Calculations on perovskite-type CaTiO$_3$ co-doped on the Ca sublattice with 1 Bi and 1 Li per 8 formula units (lowest arrangement found, stress-free, space group Pm, pseudocubic axes a ≤ b ≤ c, single domain at 0 K and fixed strain) with r2SCAN+rVV10 with PBEsol's Born charges and ε∞ (remark: this method missed its lab check; the perovskite cell's tilts and polarity may come from its cation order; the cell is polar, so this may be a frozen ferroelectric's response; r2SCAN+rVV10 overestimates undoped CaTiO3's permittivity) yield a static relative permittivity ε$_r$ (lowest principal value) of 52.7, a middle eigenvalue of the static dielectric tensor of 142 and a largest eigenvalue of the static dielectric tensor of 180.
With DFT-LDA, we obtain for TiO$_2$:P (rutile, 4 P_Ti and 1 V_Ti in 16 formula units) (lowest arrangement found, stress-free, space group P1, the ideal rutile cell's axes a ≤ b, single domain at 0 K and fixed strain) (remark: the same calculation in r2SCAN+rVV10 missed its lab check; the rutile cell can't hold a distortion that may lower it; the cell is polar, so this may be a frozen ferroelectric's response; undoped rutile TiO2 comes out much too soft) a static relative permittivity ε$_r$ (lowest principal value) of 20.6, a middle eigenvalue of the static dielectric tensor of 31.8 and a largest eigenvalue of the static dielectric tensor of 45.1.
With r2SCAN+rVV10 with PBEsol's Born charges and ε∞, we obtain for a rutile TiO$_2$ supercell (16 formula units) with 2 Sc and 1 W substituting for Ti atoms (lowest arrangement found, stress-free, space group Cm, the ideal rutile cell's axes a ≤ b, single domain at 0 K and fixed strain) (remark: this method missed its lab check; the rutile cell can't hold a distortion that may lower it; a very soft mode makes the permittivity uncertain along one axis; functionals disagree on how polar it is; the cell is polar, so this may be a frozen ferroelectric's response; undoped rutile TiO2 comes out much too soft) a static relative permittivity ε$_r$ (lowest principal value) of 222, a middle eigenvalue of the static dielectric tensor of 337 and a largest eigenvalue of the static dielectric tensor of 750.
With DFT-LDA, we obtain for a perovskite-type BaTiO$_3$/BaSnO$_3$ superlattice with (110) interfaces (2 and 2 cation planes in turn, stress-free, space group Pma2, pseudocubic axes a ≤ b, single domain at 0 K and fixed strain) (remark: the same calculation in r2SCAN+rVV10 missed its lab check; the cell is polar, so this may be a frozen ferroelectric's response) a static relative permittivity ε$_r$ (lowest principal value) of 23.5, a middle eigenvalue of the static dielectric tensor of 32.8 and a largest eigenvalue of the static dielectric tensor of 53.0.
With GGA-PBEsol, we obtain for anatase TiO2 with 1 In for Ti and 1 Ta for Ti in 16 formula units (lowest arrangement found, stress-free, space group Pm, the ideal anatase cell's axes a ≤ b, single domain at 0 K and fixed strain) (remark: the same calculation in r2SCAN+rVV10 missed its lab check; functionals disagree on whether it's polar; the cell is polar, so this may be a frozen ferroelectric's response) a static relative permittivity ε$_r$ (lowest principal value) of 26.2, a middle eigenvalue of the static dielectric tensor of 69.8 and a largest eigenvalue of the static dielectric tensor of 75.8.